| formula | space group | theory | D(E) averaged from about 0.2 eV below to about 0.2 eV above EF [states/eV per atom] |
|---|---|---|---|
| Na3WO4 | I-42m | PBEsol | 0.421 |